Simulation summary

When an antimony atom occupying a silicon lattice site (SbSi) in quartz (silicon(IV) oxide) (P3221) (charge 0, spin 1/2, about C1 symmetry, nucleus: O with 1 Si at 1.62 Å and 1 Sb at 1.90 Å, 1.9 Å from the atom with the most spin) is calculated with HSE, the ¹⁷O isotropic hyperfine coupling constant is -37.5 MHz, the electron–nuclear dipolar coupling constant T for ¹⁷O (A∥ = A_iso + 2T) is -7.53 MHz, the ¹⁷O nuclear quadrupole coupling e²Qq/h is -6.43 MHz, the η is 0.36, the Voronoi spin population of the atom is 0.041 electrons and the s-projected spin magnetization within the atom's PAW sphere is 0.004 electrons.

We ran HSE06 + transition-state theory with r²SCAN prefactors on vacant O site in amorphous InGaZnO4 (mean over sites) (remark: a learned potential made the glass; not checked against measurements) and found that its log₁₀ Γ_v (Γ_v in s⁻¹), minimum-barrier vacancy hop, charge +2, T = 100 °C is 4.4, its log₁₀ Γ_v (Γ_v in s⁻¹), minimum-barrier vacancy hop, charge +2, T = 250 °C is 6.9 and its log₁₀ Γ_v (Γ_v in s⁻¹), minimum-barrier vacancy hop, charge +2, T = 400 °C is 8.3.